DFT results

At the r²SCAN+U level, BiCoRhO<sub>6</sub> (space group #149) shows an interband ε2 (3 eV) of 4.2 and an interband ε2 (5 eV) of 7.7.
At the r2SCAN meta-GGA level, Zr<sub>6</sub>AgO (space group #2) shows an interband ε2 (3 eV) of 14 and an interband ε2 (5 eV) of 7.0.
At the r2SCAN meta-GGA level, Sr<sub>3</sub>Rh<sub>2</sub>Ge<sub>7</sub> (space group #65) shows an interband ε2 (0.5 eV) of 79, an interband ε2 (0.75 eV) of 45, an interband ε2 (1 eV) of 37, an interband ε2 (1.25 eV) of 31, an interband ε2 (1.5 eV) of 24 and an interband ε2 (2 eV) of 13.
At the r2SCAN meta-GGA level, Ca<sub>2</sub>ZnAl<sub>2</sub> (space group #12) shows an interband ε2 (3 eV) of 9.5 and an interband ε2 (5 eV) of 4.5.
At the r2SCAN meta-GGA level, La<sub>2</sub>Au<sub>4</sub>Ga<sub>3</sub>Sn (space group #115) shows an interband ε2 (3 eV) of 11 and an interband ε2 (5 eV) of 7.5.
According to r2SCAN meta-GGA, La<sub>2</sub>Au<sub>3</sub>Ga<sub>5</sub> (space group #72) has an interband ε2 (0.5 eV) of 71, an interband ε2 (0.75 eV) of 41, an interband ε2 (1 eV) of 31, an interband ε2 (1.25 eV) of 22, an interband ε2 (1.5 eV) of 18 and an interband ε2 (2 eV) of 18.
According to r2SCAN meta-GGA, Y3NiPd2 (space group P4/mmm) has an interband ε2 (3 eV) of 6.3 and an interband ε2 (5 eV) of 9.6.
At the r²SCAN+rVV10 level, CaYTeSe (space group #160) shows an interband ε2 (3 eV) of 2.7 and an interband ε2 (5 eV) of 8.1.